MgAl2Se4 (space group Aem2) by TPSS → direction-averaged hole mass mh (harmonic mean) 1.248 m_0
Mo2V2S3Te5 (space group P3m1, no. 156) by r2SCAN+rVV10 → mean atomic volume 22.5 Å³/atom
Sn3SeTe2 (space group P-3m1, no. 164), ε_[0001] = -1%, uniaxial by DFT (r2SCAN) → mean atomic volume 30.4 Å³/atom
VCu (space group P4/mmm, no. 123), at the lattice parameters of VNi by v2-sregTM → D(E) averaged from about 0.2 eV below to about 0.2 eV above EF 1.084 states/eV per atom, mean Fermi speed 3.881 10⁵ m/s